DFT results

crystal & symmetry & case & theory & result & measured \\
\hline
ZnS (zinc sulfide) & P3m1, trigonal & tin replacing sulfur (site 8 of 8), 4.17% Sn & r2SCAN meta-GGA & lattice constant a 3.818 Å; lattice constant c 25.29 Å; mean distance from the doped site to its 4 nearest neighbours 2.600 Å; change in volume per atom 1.932 % & - \\
In2S2Se & - & 2D sheet & r2SCAN meta-GGA & lattice constant a 3.864 Å; height between the outermost atoms 6.177 Å & - \\
NbWMo2 & P4/mmm & - & r2SCAN meta-GGA & lattice constant a 4.508 Å; lattice constant c 3.186 Å & - \\
orthorhombic BeSiN2 & Pna21 & Sn substituting for Si, 1 in 8 & r2SCAN meta-GGA & lattice constant a 5.039 Å; lattice constant b 5.805 Å; lattice constant c 4.728 Å; mean distance from the doped site to its 4 nearest neighbours 2.001 Å; change in volume per atom 3.706 % & - \\
AlAu4Mg2Sr & R-3m, rhombohedral & - & r2SCAN meta-GGA & lattice constant a 4.523 Å; lattice constant c 28.03 Å & - \\
Al4Ca & Fmmm, orthorhombic & - & DFT (PBEsol) & lattice constant a 6.074 Å; lattice constant b 6.078 Å; lattice constant c 11.21 Å; density 2.375 g/cm³; mean distance to the nearest neighbour 2.727 Å; mean distance from Al to its 4 nearest neighbours 2.628 Å & Al4Ca (phase not stated): density = 2.33 g/cm³ (X-ray density) \\
SnInAg5 & C2/c, monoclinic & - & r2SCAN meta-GGA & lattice constant a 12.39 Å; lattice constant b 8.007 Å; lattice constant c 5.474 Å & - \\
W2La3N6 & I4/mmm, tetragonal & - & r2SCAN meta-GGA & lattice constant a 3.998 Å; lattice constant c 20.06 Å; density 8.997 g/cm³; mean distance to the nearest neighbour 2.128 Å; shortest distance between two atoms 1.948 Å & - \\
Pd3ZrGe2 & Pmc2_1, orthorhombic & - & r2SCAN meta-GGA & lattice constant a 3.734 Å; lattice constant b 7.806 Å; lattice constant c 6.782 Å & - \\
AgSO4 (silver(II) sulfate) & I-4, tetragonal & nitrogen replacing oxygen, 1 in 16 & r2SCAN meta-GGA & lattice constant a 5.653 Å; lattice constant c 5.359 Å; mean distance from the doped site to its nearest neighbour 1.632 Å; change in volume per atom 5.288 % & - \\
BaCa2Zn2Ga2 & R-3m & - & r2SCAN meta-GGA & lattice constant a 4.593 Å; lattice constant c 30.85 Å; density 4.310 g/cm³; mean distance to the nearest neighbour 2.893 Å; shortest distance between two atoms 2.652 Å & - \\
HgSrAs2O7 & P-1, triclinic & fluorine replacing oxygen (site 4 of 7), 1 in 28 & r2SCAN meta-GGA & lattice constant a 5.934 Å; lattice constant b 7.332 Å; lattice constant c 7.485 Å; mean distance from the doped site to its nearest neighbour 1.768 Å; change in volume per atom 1.734 % & - \\